Computed values

- monoclinic La<sub>6</sub>SiAs<sub>2</sub>Te<sub>3</sub> (space group C2/m, monoclinic): r2SCAN+rVV10 total DOS at the Fermi energy calculated with SOC 0.39 per eV per atom
- orthorhombic Ag<sub>2</sub>Pt<sub>2</sub>Ca<sub>7</sub> (space group Imm2, orthorhombic): r²SCAN width of the hyperbolic region 0.00 eV, mean imaginary dielectric constant ε₂ due to interband transitions at wavelengths of 800 to 2500 nm 34
- tetragonal InTi<sub>2</sub>ZrC (space group P4/mmm, tetragonal): r²SCAN volume magnetization μ<sub>0M</sub> 0.15 T, DOS spin polarization at E<sub>F</sub> -13 %
- NaSr2OsO6 (space group P21/c): r²SCAN second-order elastic constant C<sub>11</sub> 141 GPa, second-order elastic constant C<sub>12</sub> 66.8 GPa, second-order elastic constant C<sub>13</sub> 66.3 GPa, second-order elastic constant C<sub>22</sub> 109 GPa, second-order elastic constant C<sub>23</sub> 53.5 GPa, second-order elastic constant C<sub>33</sub> 152 GPa